{"formula": "SnSi₃Ge₄", "sg": "I4̄2m, no. 121", "xc": "PET-MAD-S 1.6 (machine-learned potential)", "total-energy difference E − E(ordered I212121) [meV atom⁻¹]": 2.315}
{"formula": "GeSSe", "sg": "Cc, no. 9", "xc": "PET-OMat-S+D3(BJ) (machine-learned potential)", "remark": "doubtful: it relaxed to a cell whose proportions differ from the given one's by over 8%", "total-energy difference E − E(ordered I212121) [meV atom⁻¹]": 1.872}
{"formula": "zinc-blende SiGe", "sg": "F4̄3m, no. 216", "xc": "PET-OMAD-S (machine-learned potential)", "total-energy difference E − E(ordered I212121) [meV atom⁻¹]": 1.730}
{"formula": "GaCuSTe", "sg": "Pmm2, no. 25", "xc": "DFT-PBEsol", "total-energy difference E − E(ordered I212121) [meV atom⁻¹]": 8.767}